{"compound": "Si4O5N2 glass", "system": "reaction Si-N + H2 → Si-H + H-N of one molecule with one Si-N bond, reacting bond 1.84 Å, picked for a low TS and a low product, attacked Si CN = 3 O + 1 N, leaving N CN(Si) = 3, angles to the bond 110°/142°", "method": "r2SCAN+rVV10", "remark": "a learned potential made the glass", "ΔE_ZPE (free gas + empty glass → pre-reactive complex) [eV]": 0.13, "zero-point correction to ETS, with the free gas and the empty glass as reference [eV]": 0.14, "zero-point contribution to the energy of reaction (referenced to the isolated molecule and pristine glass) [eV]": 0.30}
{"compound": "Pca2₁ Hf0.5Zr0.5O2 with Sc on 3.12% and P on 3.12% of the cation sites", "system": "zero external stress, one special quasi-random Hf15Zr15ScPO64 cell, domain-wall-free switching with interchange of the spacer and polar layers", "method": "r2SCAN+rVV10", "remark": "this method missed its lab check; real films switch at far lower fields", "intrinsic coercive field for forward switching, from the steepest slope of the energy path [MV/cm]": 24.4, "ideal coercive field from the steepest point of the switching energy profile, backward [MV/cm]": 19.5}
{"compound": "F-covered bixbyite Y2O3(111) with 3.1 F atoms per nm²", "system": "reaction Y* + 3 F* + 2 SiH4(g) → Y vacancy + YH2F(g) + 2 SiH3F(g) at a top Y atom (originally bonded to 3 O and 3 F), cell area 1.94 nm²", "method": "RPBE//r2SCAN+rVV10", "remark": "r2SCAN+rVV10 missed its lab check on which materials etch", "total reaction energy per atom removed [eV]": 8.80}
{"compound": "bare C54-TiSi2(001)", "system": "recoil ejection of Si from the surface, kick along the outward normal to the Si atom, which has 4 Si-Ti and 3 Si-Si bonds to the surface and is outermost, 1.57 nm² cell at 0 K, one trajectory after a recoil of 5.949 eV", "method": "r2SCAN molecular dynamics", "elevation of Si relative to its starting height at an elapsed time of 80.44 fs [Å]": 3.50, "elevation of Si relative to its starting height at an elapsed time of 107.01 fs [Å]": 4.05, "elevation of Si relative to its starting height at an elapsed time of 138.81 fs [Å]": 4.53}
{"compound": "hydrogen-passivated Ge(100)-2×1 surface with one hydrogen atom on each dimer atom", "system": "etch step (*Ge)2(*GeH)Ge(OH) + HF(g) → (*Ge)(*GeH)GeF(OH) + *GeH (HF breaking the Ge-Ge back bond), in-plane cell area of 1.28 nm²", "method": "RPBE//r2SCAN+rVV10", "remark": "r2SCAN+rVV10 missed its lab check on barriers", "energy barrier from the adsorbed reactants to the transition state [eV]": 1.78, "ETS (relative to separated reactants) [eV]": 1.47, "reverse activation barrier [eV]": 1.03}
{"compound": "hydroxylated α-Al2O3(0001) surface with 15.3 bridging OH groups per nm²", "system": "band of the bend of OH bonded to two Al (the highest in wavenumber of 3 such; one mode per cell) at the reacting site after the step O-H* + (O)2MoF4* → (O)3MoF3* + HF (earlier: MoF6 binds at O-H and loses F as HF, then the grafted group loses F as HF to another O-H), simulation cell of 1.4 nm²", "method": "r2SCAN+rVV10", "remark": "such values missed their lab check in r2SCAN+rVV10; the product may have lower forms", "harmonic wavenumber [cm⁻¹]": 1057, "harmonic frequency ω of the deuterated analog (D for H) [cm⁻¹]": 802}
{"compound": "pristine GaP(110)", "system": "reaction AsH2C(CH3)3(g) → AsHC(CH3)3* + H* (dissociative adsorption; AsHC(CH3)3 goes to the Ga atom and H to the P atom) at two bonded surface atoms (bare Ga and bare P), simulation cell of area 1.25 nm²", "method": "r2SCAN+rVV10", "remark": "its k-points omit Γ, so the gap may be too wide", "theoretical thin-slab band gap including surface states before the reaction [eV]": 1.87, "theoretical transition-state bandgap of the thin slab with surface states included [eV]": 1.91, "theoretical gap between the highest occupied and lowest unoccupied levels of the thin slab bearing the adsorbed products (surface states included) [eV]": 1.83}
{"compound": "balanced reaction 5 Ti(C6H6)2 + 9 SiH2I2 → Ti5Si3 + 10 C6H6 + 6 SiHI3 + 6 H2 (solid Ti5Si3, all other species gaseous)", "method": "RPBE//rev-vdW-DF2", "remark": "this method missed its lab check, putting depositions too far uphill", "ΔE_elec of reaction [eV]": -8.08, "free energy change of the reaction at 200 °C, 1 bar of each gas [eV]": -12.49, "free energy change of the reaction at 300 °C, 1 bar of each gas [eV]": -13.39, "free energy change of the reaction at 400 °C, 1 bar of each gas [eV]": -14.30}